Calculated properties

According to GGA-PBE, the (100) facet of Ga3NAs2 (Imm2, No. 44) (3.8-Å-thick slab) has a valence band maximum below the vacuum level of 5.44 eV.
At the GGA-PBE level, Si at the Ga position (Si_Ga) (site 1 of 2) in ordered Ga0.75Al0.25As (P-4m2, No. 115) (+1% (001) epitaxial strain, dopant fraction 1/12) (remark: doubtful: it includes the strain energy of another functional's geometry) shows a substitution energy of 1.32 eV.
According to GGA-PBE, a (11-20)-oriented film of InN (around 7 angstroms thick, outermost indium swapped out for gallium) has a conduction band minimum below the vacuum level of 4.74 eV.
According to DFT-LDA, the (11-20) facet of ordered Sn0.25Si0.75 (R3m, No. 160) (hydrogen-terminated film, 8.1 Å thick) has a valence band maximum below the vacuum level of 4.81 eV.